DFT results

crystal	space group	theory	remark	result
BeZnPb2As4	I-4	PBEsol	-	electronic density of states near the Fermi level (within about 0.4 eV) 0.118 states/eV per atom; highest Γ-point phonon frequency of the simulation cell 511.8 cm⁻¹
Au4In7Sn	P-43m	PBEsol	doubtful	electronic density of states near the Fermi level (within about 0.4 eV) 0.328 states/eV per atom